sodium manganese uranium sulfide (Na₄Mn₃US₈) [R3̄m]
functional: HSE06
calculated electronic band gap: 0.00 eV

MgNiPtAl intermetallic [F4̄3m]
functional: r2SCAN
calculated electronic band gap: 0.00 eV

C₄H₇O₂N [P2₁]
functional: HSE06
calculated electronic band gap: 6.52 eV

strontium gadolinium antimonide (Sr₃GdSb₃) [Cc]
functional: r2SCAN+rVV10
calculated electronic band gap: 0.87 eV